First-principles data

TiBr4 on clean Rh(111), coverage 1.01 per nm², intact
functional: rev-vdW-DF2
remark: the same calculation in r2SCAN+rVV10 missed its lab check; partly dissociated, with a bond stretched by over 18%
adsorption energy (negative if bound): -3.29 eV

the gas-phase dissociation AlF2I → AlFI + F
functional: PBE0-D3(BJ)//ωB97X-D3(BJ)
remark: not checked against measurements
bond dissociation energy at 0 K: 6.27 eV

electron-attachment-induced cleavage of vapor-phase RhH(CO)4 into neutral Rh(CO)4 and the atomic hydrogen anion
functional: B2GP-PLYP-D3(BJ)//ωB97X-D3(BJ)
remark: not checked against measurements
thermochemical threshold energy at 0 K: 2.35 eV

gas-phase reaction Al(CH3CH(CH3)O)(CH3)2 + Si(NH2)(OSiH3)3 → Al(CH3)2(NH2) + Si(OSiH3)3(OCH(CH3)2), second reactant: a molecular model of an amino group on oxide; surface modeled: silicon oxynitride
functional: transition-state theory with Eckart tunneling on ωB97M-V//ωB97X-D3(BJ)
remark: not checked against measurements; overstated, as the saddle lies below the reactants
log10 of the reaction probability per collision (100 °C, high-pressure limit): -0.6
log10 of the reaction probability per collision (200 °C, high-pressure limit): -0.8
log10 of the reaction probability per collision (300 °C, high-pressure limit): -1.5
log10 of the reaction probability per collision (400 °C, high-pressure limit): -2.6

otherwise H-terminated Si(110), reaction BCl3(g) → BCl2* + Cl* (dissociative adsorption) at two bonded surface atoms (bare Si and bare Si), 1.25 nm² cell
functional: transition-state theory on HSE06-D3(BJ)//r2SCAN+rVV10 with a CCSD(T) cluster correction
remark: r2SCAN+rVV10 missed its lab check on barriers; a barrierless path may exist
log10 of the rate constant of crossing the barrier in s⁻¹ (from the adsorbed state, 800 °C): 11.7
log10 of the rate constant of crossing the barrier in s⁻¹ (from the adsorbed state, 1000 °C): 11.7

cubic cobalt monosilicide in P213, #198, oxygen interstitial, most stable site, O next to 2 Si and 2 Co, O taken from H2O with release of H2
functional: RPBE on rescaled r2SCAN geometries
remark: not checked against measurements
solution energy (without zero-point energy): 3.86 eV
solution energy (with zero-point energy from r2SCAN): 3.69 eV

amorphous phase of In-Ga-Zn-O with 2:2:1 cation stoichiometry, O atom (neighbours Ga at 1.91 Å (which has 5 O), Ga at 1.91 Å (5 O), In at 2.08 Å (5 O); 2.5 Å from the defect) at interstitial H (charge -1; as H on metal; nearest metals Ga at 1.6 Å, In at 1.9 Å, Ga at 2.7 Å, Zn at 3.1 Å and Ga at 3.2 Å)
functional: DFT (r2SCAN)
remark: not checked against measurements; a learned potential made the glass; usually not the lowest form at this charge; without the cell's charged background, about 0.2 eV higher per unit of positive charge; with the core hole its sign may differ
initial-state O 1s binding-energy shift (relative to its element's mean in the defect-free film): -0.70 eV
initial-state O 1s binding-energy shift (relative to the same atom without the defect): -1.06 eV

thermal ALD of Mo on Mo(110) from MoOCl3, then HCOOH, doses: 10 Pa for 2 s then 100 Pa for 10 s, with 5 s purges
functional: a mean-field microkinetic model on optB88-vdW//rev-vdW-DF2 (worse than guessing on published processes)
remark: this model missed its lab check; saturation is unsure, as dense layers rebuild the surface; no growth of Mo, with solid C favoured; that may be false, as this functional puts deposition too far uphill
net Mo growth per cycle (200 °C): 0.00 atoms/nm²

gas-phase dissociation SnH3(vinyl)⁻ → SnH3 + C2H3⁻
functional: ωB97M-V//ωB97X-D3(BJ)
remark: not checked against measurements; the ion is at best metastable
dissociation energy at 0 K: 2.01 eV

gaseous SnO(OH), name: hydroxooxotin
functional: ωB97M-V without VV10//ωB97X-D3(BJ)
remark: not checked against measurements
mean static electronic polarizability: 7.22 Å³

amorphous Ga2O3, O atom (neighbours Ga at 1.84 Å (which has 4 O), Ga at 1.86 Å (4 O), Ga at 2.03 Å (5 O)), defect-free, quenched sample 1, 1 eV broadening, energy scale calibrated to ZnO's measured peak
functional: LAK with a full core hole on r2SCAN geometries
remark: not checked against measurements; a learned potential made the glass
peak cross-section of the O K-edge absorption (1st of 3 peaks): 1.10 Mb
peak cross-section of the O K-edge absorption (2nd of 3 peaks): 0.75 Mb
peak cross-section of the O K-edge absorption (3rd of 3 peaks): 0.43 Mb

gaseous Ga(NMe2)3
functional: ωB97M-V//r2SCAN+rVV10
remark: only r2SCAN+rVV10 has a lab check's verdict
dimerisation energy (per dimer, negative if bound): -1.75 eV

amorphous phase of In-Ga-Zn-O with 5:1:3 cation stoichiometry, In atom (neighbours O at 2.08, 2.12, 2.14 and 2.29 Å; nearest metal Ga at 2.99 Å; 1.94 Å from the defect) with the most spin in its sphere at an O vacancy (charge +1; the missing O was bonded to 3 In and 1 Zn; nearest metals In at 1.9 Å, In at 2.1 Å, In at 2.7 Å, Zn at 2.7 Å and In at 3.6 Å)
functional: HSE06 on r2SCAN geometries
remark: not checked against measurements; a learned potential made the glass; it may ionize in a larger cell; this method's Ga and In couplings were 30 to 70% too small in two measured radicals; the isotropic part lacks core polarization; this form is never the stable one in HSE06
isotropic ¹¹⁵In hyperfine coupling: 2534 MHz
principal ¹¹⁵In hyperfine value (smallest in size): 2454 MHz
principal ¹¹⁵In hyperfine value (middle in size): 2456 MHz
principal ¹¹⁵In hyperfine value (largest in size): 2692 MHz

P42/nmc tetragonal ZrO2, Y on 12.5% of cation sites, compensating O vacancies on 3.12% of O sites, clamped to the polar phase's (111) plane at 0% biaxial strain, in its own lowest orientation, one quasi-random Zr28Y4O62 cell
functional: r2SCAN+rVV10
remark: the tetragonal cell is distorted, and is tetragonal only on average
density: 5.928 g/cm³
effective polar phonon frequency: 252 cm-1

amorphous In2O3, In atom (with a share of the trapped electrons; neighbours O at 2.14, 2.22, 2.23, 2.25 and 2.32 Å; nearest metal In at 2.94 Å; 2.48 Å from the defect) at interstitial H (charge -1; as a hydroxyl; nearest metals In at 2.5 Å, In at 2.5 Å, In at 2.6 Å, In at 2.8 Å and In at 2.8 Å)
functional: LAK ΔSCF on r2SCAN geometries
remark: not checked against measurements; a learned potential made the glass; it may ionize in a larger cell; metals trap two of the electrons, and in HSE06 such forms are almost never as stable as charge +1; includes a lasting rearrangement of the glass; without the cell's charged background, about 0.2 eV higher per unit of positive charge
core-level In 3d binding-energy shift (relative to its element's mean in the defect-free film): -0.71 eV

FeH(CO)2⁻ + H dissociation channel of electron attachment to an isolated FeH2(CO)2 molecule
functional: ωB97M-V//ωB97X-D3(BJ)
remark: not checked against measurements; spin-contaminated
thermochemical threshold energy at 0 K: 1.01 eV

an adatom of Zr on free-standing monolayer 2H-WS2
functional: r2SCAN+rVV10+SOC
remark: the same atoms are lower as another defect; such values missed their lab check
transition level above valence band (+1/0): 1.00 eV
transition level below conduction band (+1/0): 0.71 eV
transition level relative to the vacuum level (+1/0): -4.72 eV
transition level above valence band (0/-1): 2.05 eV
transition level below conduction band (0/-1): -0.33 eV
transition level relative to the vacuum level (0/-1): -3.68 eV

gas-phase reaction PtF6 → PtF5 + F
functional: RPBE//PBE0-D3(BJ)
remark: not checked against measurements; spin-orbit coupling is treated only roughly
reaction enthalpy at 298 K: 252.1 kJ/mol

α-quartz silica, substitutional arsenic impurity at the silicon site next to a substitutional carbon impurity at the oxygen site, charge 0, C1 symmetry, local vibrational mode: the highest of 2, mainly a stretch of O-C
functional: DFT (r2SCAN)
share of the mode's kinetic energy (on the defect's C): 0.49
share of the mode's kinetic energy (on an O 1.36 Å from the defect's C): 0.39
angle of the motion from the c axis (for the defect's C): 51 degrees

isolated neutral Cu–Hf diatomic system, lowest electronic state found, head-on collision, by centre-of-mass energy
functional: scalar-relativistic LDA
remark: not checked against measurements; lacks spin-orbit coupling, which matters here
distance of closest approach (at 1 eV): 1.771 Å
distance of closest approach (at 3 eV): 1.680 Å
distance of closest approach (at 10 eV): 1.506 Å
distance of closest approach (at 30 eV): 1.304 Å
distance of closest approach (at 100 eV): 1.066 Å

clean (110) surface of tungsten, reaction Ru(dmbd)(CO)3 → C9H9O3Ru* + H* (by C-H scission; Ru(dmbd)(CO)3 = tricarbonyl(2,3-dimethylbutadiene)ruthenium), 1.13 nm² cell, gas at 10 Pa
functional: transition-state theory on r2SCAN+rVV10
remark: this method missed its lab check on sticking probabilities; assumes that the H is carried off; with estimated vibrations
log10 of the net rate per site in s⁻¹, ignoring competing reactions (150 °C): 3.0
log10 of the net rate per site in s⁻¹, ignoring competing reactions (250 °C): 4.1
log10 of the net rate per site in s⁻¹, ignoring competing reactions (350 °C): 4.1
log10 of the net rate per site in s⁻¹, ignoring competing reactions (450 °C): 4.1

Cl in place of one Ru atom 1.3 Å below the Al-terminated RuAl(100) surface
functional: rev-vdW-DF2
remark: this method missed its lab check on pure metals; metastable, as the impurity lies over 1 eV lower away from the site
substitution energy (Cl taken from gaseous HCl minus ½ H2, Ru returned to solid Ru): 3.61 eV
segregation energy (from the like site 4.3 Å deep, negative if this site is favored): 0.41 eV

[ZrCl2(H2O)6]²⁺ dissolved in water, dodecahedral, singlet
functional: ωB97M-V/SMD//B3LYP-D4 with no outer waters
Wiberg bond order from Zr to Cl: 0.81
lowest Wiberg bond order from Zr to water: 0.33
highest Wiberg bond order from Zr to water: 0.39

transfer of one hydrogen atom from adsorbed AlH(N(CH3)3) to the Al/Ir-terminated IrAl(110) surface (leaving adsorbed Al(N(CH3)3))
functional: RPBE//rev-vdW-DF2
remark: this method puts whole depositions too far uphill; a bond is so stretched that an adsorbate may be little more than its pieces
reaction energy (each species adsorbed separately): -0.35 eV

cubic AlOs in Pm-3m, #221, H trapped at a vacancy of Os, H next to 1 Os and 4 Al, including the vacancy's formation, H taken from H2 gas, removed Os referred to the pure element
functional: RPBE on rescaled r2SCAN geometries
remark: not checked against measurements
solution energy (without zero-point energy): 1.23 eV
solution energy (with zero-point energy from r2SCAN): 1.30 eV

gas-phase dissociative electron attachment e⁻ + MoMeCl3 → MoCl3⁻ + CH3
functional: PBE0-D3(BJ)//ωB97X-D3(BJ)
remark: not checked against measurements
thermochemical threshold energy at 0 K: -0.13 eV

P42/nmc tetragonal HfO2, Sr on 6.25% of cation sites, compensating O vacancies on 3.12% of O sites, stress-free, one quasi-random Hf30Sr2O62 cell
functional: r2SCAN+rVV10
remark: the tetragonal cell is distorted, and is tetragonal only on average
mean Bader charge of Sr: 1.60 e
mean Bader charge of Hf: 2.73 e
mean Bader charge of O: -1.37 e

bare Al(111), etch step HF(g) → F (on 1 Al) + H (on 3 Al) (HF breaking its H-F bond), 1.10 nm² cell
functional: RPBE//r2SCAN+rVV10
remark: not checked against measurements
activation barrier (from the adsorbed state): 0.45 eV
transition-state energy (relative to the separated reactants): 0.40 eV
reverse barrier: 1.23 eV

hydroxylated monoclinic ZrO2(-111) facet bearing 4.5 bridging OH groups per square nanometer, reaction O-H* + Ru(EtCp)2 → O-Ru(EtCp)* + EtCpH (Ru(EtCp)2 = bis(ethylcyclopentadienyl)ruthenium) at a full inhibitor layer of aniline (bound by aniline + OH* → C6H6N* + H2O; 2.3 per nm²), less one molecule per cell,, 1.33 nm² cell
functional: optB88-vdW//r2SCAN+rVV10
remark: not checked against measurements; the separated products may be too high
reaction energy (from the separated reactants to the separated products): 1.14 eV

the gas-phase reaction Hf(SiMe3)Cl3 → HfCl3 + SiMe3
functional: r2SCAN-D4//PBE0-D3(BJ)
remark: not checked against measurements
bond dissociation enthalpy at 298 K: 237.9 kJ/mol

SiClF_ad → SiF_ad + Cl_ad on TiSi2(021) (C49 phase, Si termination, axes b > c > a)
functional: rev-vdW-DF2
remark: not checked against measurements
reaction energy (each species adsorbed separately): -0.60 eV

yttrium and tantalum co-doped HfO2, antipolar orthorhombic phase (Pbca), at 3.12% and 3.12% of cation sites, respectively, stress-free, one quasi-random Hf30YTaO64 cell
functional: r2SCAN+rVV10
volume per cation site: 32.97 Å³